We ran HSE06 on r2SCAN geometries on an O atom (bonded to 1 In, 1 Ga and 1 Zn; 3.27 Å from the defect) at an O vacancy (charge 0; the missing O was bonded to 2 In and 1 Ga; nearest metals Ga at 1.7 Å, In at 2.0 Å, In at 2.5 Å, Zn at 2.9 Å and In at 3.0 Å) in InGaZnO4 (amorphous, quench rate = 270 K/ps) (remark: such values missed their lab check; a learned potential made the glass) and found that its ¹⁷O QCC (C_Q) is 6.71 MHz.
When an In atom (bonded to 6 O; 2.87 Å from the defect) at interstitial H (charge +1; as a hydroxyl; nearest metals Zn at 2.3 Å, Zn at 2.5 Å, Ga at 2.5 Å, In at 2.9 Å and Ga at 3.0 Å) in a-In–Ga–Zn–O with cation ratio In:Ga:Zn = 1:1:2 is calculated with HSE06 on r2SCAN geometries (remark: such values missed their lab check, which had only other elements; a learned potential made the glass), the ¹¹⁵In C_Q is -270 MHz.
When Ru on Si's site in 4H-SiC [P63mc] (on the 2b site with 4 C neighbours at a mean 1.89 Å) is calculated with r2SCAN, the QTAIM charge of the Ru atom with the defect in the +2 charge state is 1.00 e, the QTAIM charge of the Ru atom with the defect in the +1 charge state is 0.89 e, the QTAIM charge of the Ru atom with the defect in the 0 charge state is 0.76 e and the QTAIM charge of the Ru atom with the defect in the -1 charge state is 0.66 e.
We ran r2SCAN on r2SCAN+rVV10 geometries on one Cl2 molecule in densified a-SiO2 (site of lowest insertion energy in one supercell, nearest atom of the unperturbed glass 2.18 Å from its center, tightest contact Cl–O 2.44 Å) (remark: not checked against measurements; the glass is a bond-switching model; for the intact gas, which may also react with the glass) and found that its energy of solution from the gas phase (negative if energetically favourable) is 1.41 eV.
We ran r2SCAN on PBEsol geometries on non-crystalline HfSi2 (quenched from the melt) (remark: a learned potential made the glass) and found that its density of states at the Fermi level is 0.37 states/(eV atom) and its energy above the Cmcm crystal is 0.303 eV/atom.
We ran r2SCAN+rVV10 on layered hexagonal GaN co-doped with 4.17 cat% Ca and 4.17 cat% Ti, held flat (fully relaxed Ga44Ca2Ti2N48 supercell, one special quasi-random structure) and found that its effective CN of Ga is 3.6, its mean bond distance of Ga to its bonded neighbours is 1.951 angstrom, its effective CN of Ca is 4.6, its mean bond distance of Ca to its bonded neighbours is 2.240 angstrom, its effective CN of Ti is 4.2 and its mean bond distance of Ti to its bonded neighbours is 1.979 angstrom.
We ran ωB97M-V//ωB97X-D3(BJ) on the gas-phase dissociation AlPhCl2⁻ → AlCl2 + Ph⁻ (remark: not checked against measurements) and found that its E_diss at 0 K is 3.84 eV.
We ran transition-state theory with Eckart tunneling on PW6B95-D3(BJ)//ωB97X-D3(BJ) on the gas-phase reaction WCl5 + cyclo[NHSiH2NHSiH2] → W(NHSiH2NHSiH2Cl)Cl4 (second reactant: a molecular model of a silazane ring of two Si; surface modeled: silicon nitride) (remark: not checked against measurements; a structure keeps a stray imaginary mode; overstated, as the saddle lies below the reactants; strong spin-orbit coupling is left out) and found that its log10 of the bimolecular rate constant in cm³/(molecule·s) at 100 °C (high-pressure limit) is -9.6, its log10 of the bimolecular rate constant in cm³/(molecule·s) at 200 °C (high-pressure limit) is -9.6, its log10 of the bimolecular rate constant in cm³/(molecule·s) at 300 °C (high-pressure limit) is -10.0 and its log10 of the bimolecular rate constant in cm³/(molecule·s) at 400 °C (high-pressure limit) is -10.7.
When gaseous [Cu(OH)]2 is calculated with PBE0-D3(BJ), the shortest Cu-O bond in the coordination sphere of the central atom is 1.758 angstrom, the d_max(Cu-O), center to ligand is 1.880 angstrom, the IAO atomic charge at the Cu center is 0.63 e, the Q_Bader of the central Cu is 0.62 e and the internuclear distance between the central atoms is 2.392 angstrom.
When a Si atom (bonded to 1 O at 1.64 Å and 3 Si at 2.38 to 2.47 Å; 1.3 Å from the defect's centre; 0.2 Å into the Si from the Si/SiO2 interface at the channel's lower face) at an O vacancy (charge 0; 0.9 Å into the amorphous SiO2 from the Si/SiO2 interface at the channel's lower face) in a stack of HfO2/SiO2 on Si(001) is calculated with HSE06 ΔSCF (remark: atoms' shifts narrowly missed their lab check; one small model of the interface; the frozen core made Si's shifts 12% too large in test molecules), the Si 2p core-level shift relative to the same atom in the defect-free structure is -0.48 eV.
When the Σ3 (55-7)/(-1-13)[1-10] asymmetric tilt grain boundary in fcc Cu is calculated with PBEsol + Landauer transport (remark: the same calculation in r2SCAN missed its lab check), the RA is 0.118 fΩ m², the R̄ (incident from (55-7) grain) is 10.9 %, the R̄ (incident from (-1-13) grain) is 12.5 % and the Landauer conductance per unit area is 0.9950 ×10¹⁵ S/m².
When perovskite (SrTiO3)_8 containing 5 substitutional Ba at Sr positions (one quasi-random cell, stress-free, space group Cm, pseudocubic axes a ≤ b ≤ c, single domain at 0 K and fixed strain) is calculated with PBEsol (remark: the same calculation in r2SCAN+rVV10 missed its lab check; functionals disagree over twofold along one direction; the cell is polar, so this may be a frozen ferroelectric's response; omits the quantum motion that keeps real SrTiO3 non-polar), the average static permittivity ⟨ε_s⟩ is 91.9, the a-axis static dielectric constant is 94.6, the total (electronic + ionic) dielectric constant along b is 90.5 and the zero-frequency relative permittivity for E ∥ c is 90.5.
We ran r2SCAN+rVV10//rev-vdW-DF2 on the reaction SiCl3* → SiCl2* + Cl* on Si-terminated tetragonal WSi2(112) (remark: not checked against measurements) and found that its reaction energy for separately adsorbed reactants and products is -0.46 eV.
When a Hf atom (bonded to 6 O at 2.04 to 2.32 Å and 1 Pt at 3.44 Å; 3.3 Å into the amorphous HfO2 from the electrode's outer plane) in a stack of Pt(111)/amorphous HfO2/Pt(111) stack is calculated with r2SCAN ΔSCF (remark: atoms' shifts narrowly missed their lab check; one small model of the interface; the stack has a lower, rebuilt form; the oxide's binding energies are probably too high), the Hf 4f core-level shift relative to the free HfF4 molecule (solid BE from E_F, molecular BE from E_vac) is -9.21 eV.
We ran PBEsol + Landauer transport on ruthenium at a Σ19 [1-10](116) symmetrical tilt grain boundary in body-centered cubic molybdenum (dopant on Mo site, 3.27 dopant atoms/nm²) (remark: the same calculation in r2SCAN missed its lab check on pure metals' clean boundaries; may not be converged) and found that its added area-specific resistance vs. the undoped boundary is -0.081 fΩ m², its RA is 0.739 fΩ m², its electron reflection coefficient R (mean) is 48.5 % and its Landauer conductance per unit area is 0.6559 ×10¹⁵ S/m².
When free-standing 1T-HfS2 monolayer with Si at the S site is calculated with r2SCAN+rVV10 (remark: depends on the cell's size; one charge is never the lowest in HSE06 (negative U); such values missed their lab check), the ε(0/+) − E_v is 1.22 eV, the E_c − ε(0/+) is 0.41 eV and the absolute (+1/0) transition level (vacuum level = 0) is -5.49 eV.